According to r2SCAN shifted to the HSE06 gap, BaAg2F4 in I41/a has a RI at 589 nm (polarization ⊥ c) of 1.71 and a nc(589 nm) of 1.68.

At the r2SCAN shifted to the HSE06 gap level, AgZrF6 in P-1 shows a n(589 nm) at 52° from the b axis of 1.52, a refractive index at 589 nm in a direction 19° from the a axis of 1.66 and a n(589 nm) at 11° from c of 1.67.

At the r2SCAN shifted to the HSE06 gap level, SrVOF5 in Pbcm shows a n (E ∥ a, λ = 589 nm) of 1.72, a nb(589 nm) of 1.70 and a nc(589 nm) of 1.63.

According to r2SCAN+rVV10 shifted to the HSE06 gap, BaAg2SnTe3S in P1 has a n(589 nm) at 37° from c of 3.05, a n(589 nm) at 53° from c of 3.29 and a refractive index at 589 nm in a direction 36° from the a axis of 3.62.